Task: estimate the r²SCAN ΔSCF on r²SCAN+rVV10 geometries result for an N atom (in C8H24N4Ta; bonded to 2 C and Ta, and to Ir of the surface; one of 2 alike) of the adsorbed product of the step Ta(NMe2)5 → Ta(NMe2)4* + NMe2* on bare (111)-oriented iridium surface (surface concentration Γ = 0.98 nm⁻²) (remark: not checked against measurements; the product may have lower forms).
Answer: core-level N 1s binding-energy shift (relative to N bonded to 2 C and Ta in gaseous Ta(NMe2)5, a mean over 5 such atoms, after adding the adsorbate-free surface's work function) 0.90 eV, initial-state part of the N 1s shift (relative to N bonded to 2 C and Ta in gaseous Ta(NMe2)5, a mean over 5 such atoms, after adding the adsorbate-free surface's work function) 3.16 eV and final-state (screening) part of the N 1s shift (relative to N bonded to 2 C and Ta in gaseous Ta(NMe2)5, a mean over 5 such atoms, after adding the adsorbate-free surface's work function) -2.26 eV

Task: estimate the HISS result for a P vacancy near the interface of pseudomorphic In0.5Ga0.5P on GaAs(001) (0.7 Å into the In0.5Ga0.5P from interface 1, at a site bonded to 3 Ga + 1 In) (remark: one site in one model; a metastable level in HSE06; includes a wider rearrangement of the stack; not converged with the cell's size; the same calculation in HSE06 missed its lab check).
Answer: defect transition level (-2/-3) above E_V of GaAs 1.44 eV

Q: What does HSE06 ΔSCF on r²SCAN geometries give for an O atom (of a hydroxyl; neighbours Zn at 1.99 Å (which has 4 O), Zn at 2.14 Å (5 O), In at 2.39 Å (6 O); H at 0.975 Å; 0.97 Å from the defect) at interstitial H (charge -1; as a hydroxyl; nearest metals Zn at 2.4 Å, In at 2.5 Å, Zn at 2.6 Å, In at 2.7 Å and Zn at 2.7 Å) in non-crystalline In-Zn oxide of metal composition In:Zn = 1:2 (remark: a learned potential made the glass; it may ionize in a larger cell; metals trap two of the electrons, and in HSE06 such forms are almost never as stable as charge +1; without the cell's charged background, about 0.2 eV higher per unit of positive charge)?
A: The O 1s core-level binding energy shift relative to the O average in the defect-free film is 1.39 eV.

Task: estimate the DFT-r2SCAN result for the 19 O atoms (those within 4 Å of the defect) at an O vacancy with one H 4.3 Å away (charge -1; as H on metal; the missing O was bonded to 2 In and 1 Ga; the metals nearest to the vacant site are In at 1.8 Å, In at 2.0 Å, In at 2.2 Å, In at 2.3 Å and In at 3.8 Å) in non-crystalline In-Ga oxide of metal composition In:Ga = 2:1 (remark: not checked against measurements; a learned potential made the glass; it may ionize in a larger cell; metals trap two of the electrons, and in HSE06 such forms are almost never as stable as charge +1; without the cell's charged background, about 0.2 eV higher per unit of positive charge).
Answer: average defect-induced change in the initial-state O 1s binding energy of the same atoms -0.10 eV

Task: estimate the RPBE on r²SCAN geometries result for rhodium interstitial migration in trigonal ditungsten carbide (W2C) in P-31m (remark: not checked against measurements).
Answer: in-plane migration barrier, (001) plane 1.43 eV, 3D migration barrier 2.36 eV and formation energy of the highest transition state for Rh migration, referenced to bulk Rh 5.46 eV

Q: What does ωB97X-D3(BJ) give for the oxidative addition Ru(CH2CHCH2)2(g) + NH3(g) → RuH(CH2CHCH2)2(NH2)(g)?
A: The N···H distance for the cleaved bond in the product is 2.65 Å, the Mayer bond order of the broken N-H bond in the product is 0.05, the interatomic distance R(Ru-N) of the newly created bond in the product is 1.94 Å, the Mayer bond order of the product's new ruthenium–nitrogen bond is 0.96, the interatomic distance R(Ru-H) of the newly created bond in the product is 1.54 Å and the Mayer bond order of the product's new ruthenium–hydrogen bond is 0.91.

Task: estimate the HSE06 on r²SCAN+rVV10 geometries result for polar orthorhombic (Pca21) HfO2 with Al on 12.5% of the cation sites, Si on 6.25% of the cation sites and compensating vacancies on 3.12% of the O sites (stress-free, one quasi-random Hf26Al4Si2O62 cell, uniform polarization reversal with the polar and spacer layers swapping roles) (remark: not checked against measurements; includes an atom's hop to another site; may be too low, as this method's own top may lie elsewhere).
Answer: polarization switching barrier 54.1 meV per formula unit

Task: estimate the r²SCAN molecular dynamics result for one impact of a neutral 50 eV Ar atom on β-Si3N4(0001) with 6.0 NH2 and 6.0 NH per nm², after adding 2.7 HCl per nm² (incident along the normal, on a line that passes 1.67 Å from Cl 1.9 Å above the top and 1.51 Å from H 0.5 Å above the top, slab at 0 K) (remark: one trajectory, not a mean).
Answer: final kinetic energy E_k of the atoms left behind after a 295 fs simulation 9.02 eV, increase in potential energy at the end of the 295 fs run 21.68 eV and energy dissipated by the damping representing the surrounding solid by the end of the 295 fs run 19.77 eV

Task: estimate the r²SCAN ΔSCF result for an In atom (with a share of the trapped electrons; neighbours O at 2.14, 2.16 and 2.18 Å; nearest metal In at 2.96 Å; 3.56 Å from the defect) at interstitial H (charge -1; as a hydroxyl; nearest metals In at 2.5 Å, Zn at 2.7 Å, Zn at 2.7 Å, In at 3.6 Å and Ga at 3.6 Å) in low-density amorphous InGaZnO4 (4.75 g/cm³) (remark: not checked against measurements; a learned potential made the glass; metals trap two of the electrons, and in HSE06 such forms are almost never as stable as charge +1; without the cell's charged background, about 0.2 eV higher per unit of positive charge).
Answer: In 3d core-level binding energy shift relative to the In average in the defect-free film -0.38 eV

Task: estimate the HSE06 ΔSCF on r²SCAN+rVV10 geometries result for a surface Y atom (bonded to 5 O, and to S of the adsorbate; 1.5 Å below the adsorbate-free surface's top heavy atom) beside reacted EtSH (split into C2H5S (on Y) and H (on O)) on hydroxylated (111)-oriented slab of bixbyite Y2O3 with 3.1 bridged OH groups per nm² (surface concentration Γ = 0.52 nm⁻²) (remark: its lab check passed, but had no case like this; its calibration, in a metal, may not carry over; other products may be lower; less sure for a transition metal in a compound).
Answer: binding energy E_b of the yttrium 3d5/2 level with respect to the vacuum level of the surface without adsorbates (calibrated to one measured line) 160.33 eV

Task: estimate the RPBE ΔSCF on r²SCAN+rVV10 geometries result for a C atom (in C2H5; bonded to 3 H and C) of the adsorbed product of the step ZnEt2 → ZnEt* + Et* on bare Pt(111) (coverage 0.94 per nm²) (remark: not checked against measurements; the program warned about the relaxation's electronic state; the product may have lower forms).
Answer: C 1s CLS (reference: C bonded to 3 H and C in gas-phase Et2Zn, work function φ of the adsorbate-free surface added) -1.22 eV

Q: What does HSE06 ΔSCF give for an O atom (bonded to 2 Ge at 1.77 to 1.80 Å with an angle of 134°; 3.5 Å from the defect's centre; 0.3 Å into the Ge from the interface) at a Ge dangling bond (backed by three Ge) (charge -1; 2.0 Å into the Ge from the interface) in a stack of model 2 of the GeO2/Ge(001) interface (remark: atoms' shifts narrowly missed their lab check; one small model of the interface; includes this model's interface dipole)?
A: The O 1s chemical shift from the average binding energy in the bulk-like region of the amorphous GeO2 in the absence of the defect is -1.68 eV.

Task: estimate the RPBE//rev-vdW-DF2 result for splitting of Rh(CH2CHCH2)(CO)2* into co-products Rh(CH2CHCH2)(CO)* and CO* on the (100) face of rhodium (remark: it probably has a faster way to split).
Answer: E_TS − E_IS, with the adsorbed reactant as initial state 0.08 eV and transition-state level on the energy profile, with the gas-phase reactant as zero -1.64 eV

Task: estimate the r²SCAN+rVV10 result for a gain peak (mostly the antisymmetric C-H stretch of CH3 bonded to Si) in the infrared difference spectrum (after less before, reacting groups only, field normal to the surface, 20 cm-1 line width) of the step SiMe3(NMe2) → SiMe3* + NMe2* on pristine InP(110) (1.5 nm² supercell) (remark: the product may have lower forms).
Answer: vibrational frequency in the harmonic approximation 3079 1/cm

Q: What does DFT-HSE06 give for migration of the Na(Be)–V(Be) pair in wurtzite beryllium oxide (path: the lowest for long-range travel within one plane, charge -3) (remark: the pair may not be bound; not checked against measurements)?
A: The minimum eigenvalue of ΔP_ij = P_ij(saddle) − ⟨P_ij(ground state)⟩, averaged over orientations, P being the elastic dipole tensor (positive for expansion) is -3.8 eV, the intermediate principal component of the activation elastic dipole, saddle point minus orientation-averaged ground state (positive if it expands the crystal) is 3.1 eV and the largest principal value of the saddle-point elastic dipole tensor relative to the orientationally averaged ground-state dipole tensor (positive for lattice expansion) is 9.5 eV.

Task: estimate the DFT-PBEsol result for the band of the symmetric N-C stretch of CH3 bonded to N (one mode per cell) at the reacting site after the step SiMe3(NMe2) → SiMe3* + NMe2* on clean germanium (100) surface with p(2×2) dimer buckling (1.3 nm² supercell) (remark: the product may have lower forms).
Answer: average length of the bonds undergoing the stretching vibration 1.445 Å